Calculated properties

Crystal	Space group	System	Theory	Result	observed
monoclinic BaAsS3	No. 14	-	r²SCAN with independent particles and HSE06's gap, at long wavelengths	long-wave birefringence by independent particles 0.064; long-wave refractive index by independent particles 2.25	-
B1 lithium hydride	-	temperature: 600, bands: hse06, doping: 20	Boltzmann transport at a constant relaxation time (r²SCAN's bands fitted to HSE06's, with spin-orbit coupling)	Seebeck coefficient with 10²⁰ holes per cm³ at 600 K from the bands alone 319 μV/K; conductivity mass with 10²⁰ holes per cm³ at 600 K 0.49 mₑ; complexity factor with 10²⁰ holes per cm³ at 600 K 13.2; peak power factor with holes at 600 K for 10 fs 110.0 μW/(cm K²); peak power factor with holes at 600 K for 10 fs along the best axis 110.0 μW/(cm K²); ratio of the best axis's peak power factor with holes at 600 K to the worst axis's at that doping 1.0	-
cubic TiMoTc2	No. 225	-	linear response in PBEsol	electron-phonon coupling λ 0.22	-
Ba3ThB24	Im-3m	-	DFT (r2SCAN)	calculated band gap 0.0 eV	-
orthorhombic SbAsF6	No. 43	-	r²SCAN, for one domain at 0 K	size of the longitudinal piezoelectric coefficient d along c 17.1 pC/N	-
cubic Cs2TeF6	No. 225	temperature: 300	self-consistent phonons (a learned potential corrected by PBEsol, on DFT's structure as the potential relaxed it when warm)	lowest static frequency in the superlattice at 300 K by SCPH in a potential corrected to PBEsol -36 cm⁻¹; static frequency of the softest mode that doubles the cell at 300 K by SCPH in a potential corrected to PBEsol -27 cm⁻¹; static frequency of the lowest optical mode at Γ at 300 K by SCPH in a potential corrected to PBEsol -36 cm⁻¹; anharmonicity σ at 300 K by SCPH as relaxed by a learned potential corrected to PBEsol 0.48; volume at 300 K by SCPH in a potential corrected to PBEsol 24.06 Å³ per atom	-
KBa	P-3m1	-	DFT (r2SCAN)	volume 72 Å³ per atom	-
monoclinic LiPb2InSe4	No. 12	-	hybrid DFT (HSE06)	calculated least direct gap 1.33 eV	-
monoclinic MoO3·H2O	No. 5	-	r²SCAN+D4	formation energy -1.6 eV per atom	H2MoO4 (P-1): formation enthalpy = -1046 kJ/mol (white form)
monoclinic YSeS	No. 14	-	r²SCAN+rVV10	width of the clear window above the lowest plasmon 0.44 eV; width of the hyperbolic range of photon energy 0.19 eV; chroma C* 18; lightness L* 74; redness a* -1; yellowness b* 18	-
Sn2(BF4)BrF2	P1	-	r²SCAN+rVV10	net magnetic moment 0.0 μB per atom	-
hexagonal osmium diboride	-	-	DFT (r2SCAN)	net magnetic moment 0.0 μB per atom	-